Computed values

the gas-phase reaction BH2(iBu) → BH3 + Me2C=CH2 was studied in transition-state theory on ωB97M-V (remark: not checked against measurements; the saddle lies below the separated products), where its log10[k∞(200 °C)/s⁻¹] equals 3.6, its log10[k∞(300 °C)/s⁻¹] equals 5.9 and its log10[k∞(400 °C)/s⁻¹] equals 7.4.
Within transition-state theory on rev-vdW-DF2//r2SCAN+rVV10, the reaction [C4H9O3P]H* + RuO4 → [C4H9O3P]ORuO2(OH)* at a full inhibitor layer of butylphosphonic acid (bound by BuPO3H2 → PC4H10O3* + ½ H2; 5.6 per nm²) on clean TiN(100) (1.78 nm² slab cell, gas phase at 10 Pa) (remark: not checked against measurements; an unconfirmed saddle; its electronic state is in doubt; the adsorbed precursor is ionized, so this holds only at about one per cell; with estimated vibrations) is found to have an Arrhenius activation energy referenced to the adsorbed state at 250 °C of 1.31 eV and a log k (base 10, k in s⁻¹) for the surface reaction from the adsorbed state at 250 °C of -1.8.
A hydrogen interstitial in aluminum nitride (spin magnetic moments of 0 and 1 μB in charge states +1 and 0, respectively, metastable in charge state +1) was studied in HSE06 (remark: one charge is never the lowest (negative U); the carrier changes its orbital on the way; one vibration describes it poorly; such barriers missed their lab check, and real ones can be far lower), where its classical activation energy for hole capture at charge 0, from the CC diagram equals 0.10 eV.
Antisite disorder in ZrSi2 [Cmcm] (long-range order parameter 0.89, where 1 is ordered and 0 random) was studied in PBEsol, where its typical dNN(Zr–Zr) equals 3.48 Å, its typical nearest-neighbor distance from Zr to Si equals 2.68 Å and its typical dNN(Si–Si) equals 2.43 Å.
Within PBE0-D3(BJ) on r2SCAN+rVV10 geometries, one NH3 molecule in hydrogenated amorphous carbon (a-C:H) with 36% H (modelled as C96H54) (remark: not checked against measurements; the glass is a bond-switching model; for the intact gas, which may also react with the glass) is found to have a 5-cell median of the bottleneck energy on the easiest permeation path through the glass, relative to the permeant in vacuum of 1.51 eV and a median diffusion barrier over 5 cells (highest point on the lowest-barrier path through the glass, relative to the lowest-energy site) of 1.78 eV.
Within ωB97M(2)//PBE0-D3(BJ), the gas-phase reaction Mg(hmds)2 → Mg(hmds) + hmds (hmds: bis(trimethylsilyl)amido) (remark: not checked against measurements) is found to have a reaction enthalpy for bond cleavage at 298 K of 405.0 kJ mol⁻¹.
surface-bound HCHO on (001)-oriented, Mo/N-terminated beta-phase Mo2N was studied in RPBE//rev-vdW-DF2 (remark: the same calculation in rev-vdW-DF2 missed its lab check on binding energies), where its Gibbs adsorption energy within the harmonic approximation at 200 °C and 10 Pa equals -0.08 eV, its Gibbs adsorption energy within the harmonic approximation at 300 °C and 10 Pa equals 0.19 eV and its Gibbs adsorption energy within the harmonic approximation at 400 °C and 10 Pa equals 0.45 eV.
Within HISS, Al on Zn's site with added H near the interface of amorphous HfO2 on amorphous InGaZn4O7 (2.3 Å into the amorphous InGaZn4O7 from interface 1) (remark: one site in one model; not checked against measurements) is found to have an energy change on passivation, atoms exchanged with H2 molecules, Fermi level at midgap of amorphous InGaZn4O7 (negative if exothermic) of -1.64 eV.
Within PBEsol on r2SCAN+rVV10 geometries, the 180° DW on (10-10) in wurtzite-type Al0.167Ga0.833N (zigzag IDB* wall, 1 random configuration, cell size 216 sites) (remark: not checked against measurements) is found to have a wall energy of 310 mJ/m² and an average Peierls-type barrier for one-step motion of a flat domain wall of 525 mJ/m².
the decomposition of surface-bound CHNH2 to surface-bound CNH2 and hydrogen adatom on Mo(111) was studied in harmonic transition-state theory on optB88-vdW//rev-vdW-DF2 (remark: the same calculation in rev-vdW-DF2 missed its lab check on barriers), where its log₁₀ of the forward rate constant kf (s⁻¹) at 200 °C equals 10.3, its log₁₀ of the forward rate constant kf (s⁻¹) at 300 °C equals 10.8, its log₁₀ of the forward rate constant kf (s⁻¹) at 400 °C equals 11.1 and its log₁₀(k_−1/s⁻¹), reverse step, per site with θ = 1 for each reacting adsorbate, T = 300 °C equals 4.9.
F on O's site in amorphous InGaZnO4 of low density (5.24 g/cm³) (mean over sites, Fermi level at the conduction band minimum, against ½F2 and ½O2) was studied in HSE06 (relaxed in HSE06) (remark: a learned potential made the glass; not checked against measurements), where its energy required to form the defect in charge state +1 equals -0.60 eV.
The reaction OH* + EtOH → OEt* + H2O (EtOH = ethanol) on amorphous MoO3 with 4.1 OH/nm² (model of the native oxide on Mo) (1.46 nm² slab cell, gas phase at 10 Pa) was studied in transition-state theory on optB88-vdW//r2SCAN+rVV10 (remark: r2SCAN+rVV10 missed its lab check on sticking probabilities; one patch of a glass that a learned potential made), where its common logarithm of the net per-site reaction rate in s⁻¹ at 150 °C, competition from other reactions ignored equals 1.9, its common logarithm of the net per-site reaction rate in s⁻¹ at 250 °C, competition from other reactions ignored equals 2.0, its common logarithm of the net per-site reaction rate in s⁻¹ at 350 °C, competition from other reactions ignored equals 1.7 and its common logarithm of the net per-site reaction rate in s⁻¹ at 450 °C, competition from other reactions ignored equals 1.5.